HSE06 with spin–orbit coupling gives holes in Ba3SrS4 (space group Cmmm) a highest power factor normalised by the relaxation time at 300 K of 25 ×10¹⁰ W/(m K² s), a highest power factor normalised by the relaxation time at 600 K of 62 ×10¹⁰ W/(m K² s) and a highest power factor normalised by the relaxation time at 900 K of 85 ×10¹⁰ W/(m K² s).